crystal  system  theory  remark  site-to-site standard deviation of the vertical transition level (+1 → 0) relative to the valence band maximum [eV]
a-InGaZnO (atomic ratio In:Ga:Zn:O = 14.3:14.3:14.3:57.1)  holes trapped by the film itself  HSE06  this method missed its lab check; a learned potential made the glass  0.28